Calculated properties

Within r2SCAN shifted to the HSE06 gap, monoclinic KMg2AlF8 [C2/m] is found to have an energy at which direct absorption first reaches 1 per micrometre of 9.06 eV, a calculated excess of the optical onset over the energy gap of 0.23 eV, an energy at which direct absorption first reaches 10 per micrometre of 9.91 eV, an α_direct at λ = 589 nm of 0.00 per μm and a theoretical maximum power conversion efficiency of a 0.5 μm thick solar cell from direct absorption of 0.0 %. NbPd4Zn5 [P4/mmm] was studied in r²SCAN, where its plasma frequency equals 5.20 eV, its RMS Fermi velocity equals 7.00 ×10⁵ m/s, its ρ_0λ product equals 13.6 ×10⁻¹⁶ Ω m², its minimum plasma frequency equals 5.00 eV, its largest intraband plasma frequency equals 5.57 eV and its ρ × λ (best axis) equals 11.9 ×10⁻¹⁶ Ω m². Cd2MnTe3 [P3m1] was studied in r2SCAN+rVV10, where its absolute value of the spin moment μ_S at the Mn site (SOC included) equals 4.38 μB. orthorhombic ScCoRu [Imma] was studied in r²SCAN, where its elastic stiffness constant C44 equals 61.5 GPa, its elastic stiffness constant C55 equals 87.0 GPa and its elastic stiffness constant C66 equals 32.6 GPa. Within r2SCAN+U, triclinic SrCaCoO4 [P-1] is found to have a Sr-site V_zz of -6.65 ×10²¹ V/m², a η_Q(Sr) of 0.73, a size of the Sr NMR quadrupolar coupling C_Q of 49.1 MHz, a highest NQR transition frequency for Sr of 7.82 MHz, a Ca-site V_zz of -2.94 ×10²¹ V/m² and a η_Q(Ca) of 0.56. Within r²SCAN, tetragonal Sr10Ge6F [I-42m] is found to have an elastic stiffness constant C11 of 68.6 GPa, an elastic stiffness constant C12 of 15.9 GPa, an elastic stiffness constant C13 of 23.8 GPa, an elastic stiffness constant C33 of 51.3 GPa, an elastic stiffness constant C44 of 27.2 GPa and an elastic stiffness constant C66 of 28.1 GPa. Within r²SCAN, monoclinic LaNi2Sb2 [C2/m] is found to have a σ_abs/V for a small spherical nanoparticle in water at λ = 400–700 nm of 18 μm²/μm³ and a σ_abs/V for a small spherical nanoparticle in water at λ = 700–1350 nm of 6.1 μm²/μm³. tetragonal BiAl2Te4 [I4/m] was studied in r2SCAN+rVV10, where its minimum Al–Te interatomic distance equals 2.64 Å and its minimum Bi–Te interatomic distance equals 3.17 Å. Within r²SCAN, rhombohedral CsAg2GaF6 [R-3] is found to have a formation energy of -2.25 eV atom⁻¹. Within r²SCAN, Sr2ZrPt7Ge3 [I-4m2] is found to have a volume of 19.1 Å^3/atom. Within r²SCAN, monoclinic Ca3YHf2As6 [C2/m] is found to have a wavelength of the reflectance dip of 410 nm and a reflectance at the dip minimum of 26 %. Within r²SCAN, orthorhombic Y2SiP [Cmcm] is found to have an yttrium 4d occupation number per atom of 2.1, a silicon 3p occupation number per atom of 3.0, an occupied Si 3p band centre relative to E_F of -2.97 eV, a phosphorus 3p occupation number per atom of 4.0 and an occupied P 3p band centre relative to E_F of -2.75 eV. orthorhombic FeTaSe4 [Pmn2_1] was studied in r2SCAN+rVV10, where its density of states at the Fermi level equals 0.18 per eV per atom. monoclinic Hg2(CN2)Cl2 [P2_1/c] was studied in r²SCAN, where its energy above hull (E_hull) equals 296 meV/atom, its energy of cohesion equals 3.07 eV atom⁻¹, its density ρ equals 5.96 g/cc and its spin-orbit-corrected formation energy per atom equals -0.113 eV atom⁻¹. orthorhombic FrMgInF6 [Imma] was studied in r²SCAN, where its energy above hull (E_hull) equals 0.0 meV/atom, its density ρ equals 5.18 g/cc and its spin-orbit-corrected formation energy per atom equals -3.239 eV atom⁻¹. Within r²SCAN, Ru-1212 (Ru-1212) [P4/mmm] is found to have a formation energy of -2.12 eV atom⁻¹. Within r²SCAN, La2Pt2Ge [Immm] is found to have a calculated band-gap energy of 0.00 eV. Within r2SCAN+rVV10, FePd2O6 [P-31m] is found to have a minimum Fe–O interatomic distance of 1.95 Å and a minimum Pd–O interatomic distance of 2.00 Å. orthorhombic Mg6Ni2Rh [Immm] was studied in r²SCAN, where its average QTAIM atomic volume of Mg equals 7.2 Å^3, its average QTAIM atomic volume of Ni equals 31.3 Å^3 and its average QTAIM atomic volume of Rh equals 46.3 Å^3. Within r²SCAN, tetragonal Y2Rh5Ga2Bi [P4/mbm] is found to have an yttrium 4d occupation number per atom of 1.9, an occupied Y 4d band centre relative to E_F of -2.97 eV, a rhodium 4d occupation number per atom of 8.4, an occupied Rh 4d band centre relative to E_F of -2.61 eV, a gallium 4s occupation number per atom of 1.1 and an occupied Ga 4s band centre relative to E_F of -7.70 eV. rhombohedral YAg(SO4)2 [R-3] was studied in r2SCAN+SOC, where its valence-band spin splitting equals 0.00 meV, its α (VB spin splitting) equals 0.00 eV Å, its conduction-band spin splitting Δ_c equals 0.00 meV and its SOC-induced spin-splitting parameter α (conduction band) equals 0.00 eV Å. Within r²SCAN, orthorhombic SrAgZn [Imm2] is found to have a K_0 of 40 GPa. monoclinic BiWSbO6 [C2] was studied in r2SCAN+SOC, where its E_g (r2SCAN+SOC) equals 2.23 eV. The 121Sb Mössbauer parameters of monoclinic SrSbO3 [P2_1/c] was studied in r²SCAN, where its mean isomer shift δ with respect to InSb equals -2.05 mm/s.